{"formula": "rutile tin dioxide", "sg": "#136", "case": "Si on the Sn site, neutral, 1e20 defects/cm³", "xc": "PBEsol (partly with r²SCAN force constants) + T-matrix and Boltzmann transport", "remark": "the same calculation in r2SCAN missed its lab check", "phonon thermal conductivity normal to the c-axis at room temperature [W m-1 K-1]": 27.7, "lattice contribution to the thermal conductivity in the c direction at room temperature [W m-1 K-1]": 38.8}
{"formula": "CaF2-type nickel disilicide", "case": "Si-vacancy-assisted migration of Si-site As, path: the lowest for long-range travel", "xc": "GGA-PBEsol", "remark": "not checked against measurements", "migration energy E_m at ΔV/V_0 = -1.5% (hydrostatic) [eV]": 1.354, "migration energy E_m at ΔV/V_0 = +1.5% (hydrostatic) [eV]": 1.280, "minimum hopping barrier among orientations at ε_biaxial = -2% in the (001) plane [eV]": 1.309, "minimum hopping barrier among orientations at ε_biaxial = +2% in the (001) plane [eV]": 1.321, "diffusion barrier for the most favourable orientation under uniaxial [100] loading, strain -1% [eV]": 1.335, "diffusion barrier for the most favourable orientation under uniaxial [100] loading, strain +1% [eV]": 1.306}
{"formula": "gas-phase DEA reaction HNiPr2 + e⁻ → (CH3)2CHNHCH(CH2)CH3⁻ + H", "case": "parent molecule: diisopropylamine", "xc": "PBE0-D3(BJ)//ωB97X-D3(BJ)", "remark": "not checked against measurements", "thermodynamic threshold energy at 0 K [eV]": 3.95}
{"formula": "YAG (YAG)", "sg": "#230", "case": "W on the Al site, on the 16a site with 6 O neighbours at a mean 1.92 Å", "xc": "DD-RSH-CAM", "remark": "a charge may not be stable; the carriers may be the host's own", "q_min (lowest stable charge state) [e]": -3}
{"formula": "polar orthorhombic (Pca21) Hf0.5Zr0.5O2 with Mg on 3.12% of the cation sites and compensating vacancies on 1.56% of the O sites", "case": "(001) film at -1% biaxial strain, one quasi-random Zr16Hf15MgO63 cell, lowest unconstrained path found for polarization reversal in 32 formula units", "xc": "r²SCAN+rVV10", "remark": "not checked against measurements; the path passes a structure below both polar states", "ΔE_sw (switching barrier) [meV per formula unit]": 31.8}
{"formula": "polar orthorhombic (Pca21) Hf0.5Zr0.5O2 with Sr on 3.12% of the cation sites and compensating vacancies on 1.56% of the O sites", "case": "(111) film at +2% biaxial strain, one quasi-random Zr16Hf15SrO63 cell, single domain, axis 1 the long one and 3 along the polarization as counted from fluorite", "xc": "GGA-PBEsol", "remark": "not checked against measurements", "out-of-plane d33,f of a substrate-clamped film [pm/V]": -0.87}
{"formula": "(100) 180° domain wall in orthorhombic Pca21 HfO2", "case": "with the tetragonal pattern kept and the polar layers shifted by half a cell, strained across the polar axis by 0% along a and +1.5% along b", "xc": "r²SCAN+rVV10", "mean bond distance around Hf atoms in the domain interior [Å]": 2.150, "l_av(Hf), domain wall [Å]": 2.157, "average bond distance around Hf in the transition state of domain-wall migration [Å]": 2.143}
{"formula": "Ru(0001) with one hcp-bound O atom per four top-layer Ru atoms (2×2 periodicity)", "case": "O atom (in C7H5O2Ru; bonded to C, and to Ru of the surface; one of 2 alike) of reacted RuCpEt(CO)2 (split into C7H5O2Ru (on Ru) and C2H5 (on Ru)), coverage 0.99 per nm²", "xc": "RPBE ΔSCF on r²SCAN+rVV10 geometries", "remark": "its lab check passed, but had no case like this; other products may be lower", "binding energy of the O 1s photoemission line (zero at the Fermi level, calibrated using one measured line) [eV]": 531.12}
{"formula": "As in place of one N atom in the top plane of the TiN(100) surface", "case": "As relaxes off the site", "xc": "RPBE on rescaled rev-vdW-DF2 geometries", "remark": "the same calculation in rev-vdW-DF2 missed its lab check on pure metals", "substitution energy (As taken from gaseous AsH3 minus 3/2 H2, N returned to gaseous NH3 minus 3/2 H2) [eV]": -0.74}
{"formula": "CoSi2 (fluorite, C1), Σ11 (113)[1-10] symmetric tilt GB, Cu on Co site", "case": "one solute atom per 0.94 nm²", "xc": "r²SCAN", "remark": "not checked against measurements", "segregation energy at the most stable site, relative to a substitutional site in bulk CoSi2 (negative = favorable segregation) [eV]": -0.01}
{"formula": "a-In–Ga–Zn–O with cation ratio In:Ga:Zn = 2:2:1", "case": "O atom (bonded to 1 In, 1 Ga and 2 Zn at 1.88 to 2.25 Å), defect-free, quenched sample 2", "xc": "LAK on r²SCAN geometries", "remark": "such values missed their lab check; a learned potential made the glass", "oxygen-17 quadrupolar coupling C_Q [MHz]": -1.87}
{"formula": "gas-phase reaction CH2 → CH + H", "xc": "a collision-limit estimate on r²SCAN-D4//PBE0-D3(BJ)", "remark": "not checked against measurements; the program warned about an electronic state", "log10 of an upper bound on the high-pressure rate constant in s⁻¹ at 200 °C": -34.0, "log10 of an upper bound on the high-pressure rate constant in s⁻¹ at 300 °C": -25.3, "log10 of an upper bound on the high-pressure rate constant in s⁻¹ at 400 °C": -19.1}